Calculated properties

r2SCAN0 gives tetragonal LiCuAg2Cl4 [#121] (remark: doubtful: it includes the strain energy of another functional's geometry) a ΔE_mix vs. I-42m LiAg3Cl4 and I-42m LiCu3Cl4 of 5.419 meV atom⁻¹.